[r²SCAN+rVV10] alpha-cristobalite SiO2 (101) surface carrying 4.9 × 10¹⁴ single silanols/cm², band of the O-H stretch of OH bonded to Hf (one mode per cell) at the reacting site after the step Hf-O-H* + TiCl4 → Hf-O-TiCl3* + HCl (earlier: HfCl4 binds at O-H and loses Cl as HCl, then H2O replaces the grafted group's Cl with OH, releasing HCl (three times)), computational cell 1.6 nm² in area (remark: the product may have lower forms): mean length of the stretching bonds = 0.958 Å, Cartesian force constant between the bond's two atoms (along the bond) = 51.3 eV/Å²